Computed values

Calculations on the reaction EtOH → OEt* + H* (by O-H scission; EtOH = ethanol) on amorphous WO3 with 4.1 × 10¹⁴ OH/cm² (model of W native oxide) (at a gas pressure of 10 Pa, in a 1.46 nm² simulation cell) with transition-state theory on HSE06-D3(BJ)//r²SCAN+rVV10 (remark: r2SCAN+rVV10 missed its lab check on sticking probabilities; one patch of a glass that a learned potential made; with estimated vibrations) yield a Arrhenius activation energy of the reaction from the adsorbed state (250 °C) of 1.05 eV, a log10 of the rate constant of the reaction from the adsorbed state in s⁻¹ (250 °C) of 3.4, a log10 of the reverse rate constant in s⁻¹ (250 °C) of 5.0 and a log10 of the forward rate per site in s⁻¹, ignoring the reverse reaction (250 °C) of -2.7.